First-principles data

Compound; System; Theory; Result
gaseous CoMe(CO)4; -; PBE0-D3(BJ); "d_min(Co-C), central atom to ligand 1.779 Å; longest Co–C distance from central atom to ligand 2.048 Å; q_IAO of the central Co 0.68 e; net Bader charge on the Co center 0.62 e"
gaseous Co(EtCp)2; name: bis(ethylcyclopentadienyl)cobalt; ωB97X-D3(BJ); "center-to-ligand d_min(Co–C) 2.082 Å; maximum centre-to-ligand Co–C distance 2.140 Å; EtCp-Co-EtCp angle 179 degrees"